1. HfO2 in Pca21, Si on Hf's site next to a vacancy of O, charge -1, spin 1/2, on the O site with 3 Hf at a mean 2.10 Å, about C1 symmetry, nucleus: O with 1 Si at 1.74 Å and 2 Hf at 2.07 to 2.20 Å, 1.74 Å from the atom with the most spin: HSE (remark: the electron may be partly the host's own) isotropic ¹⁷O hyperfine coupling a -6.75 MHz, axial ¹⁷O hyperfine coupling b (A∥ = a + 2b) -4.39 MHz, quadrupole coupling eQVzz/h of ¹⁷O -3.60 MHz, field-gradient asymmetry η 0.86, net spin on the atom (in its Voronoi cell) 0.040 electrons, net s spin on the atom (in its PAW sphere) 0.001 electrons